- La3Ti2N6 [I4/mmm]: r2SCAN volume 15 Å^3/atom
- Sr4PtSe3 [Pm-3m]: r2SCAN+rVV10 static k value 12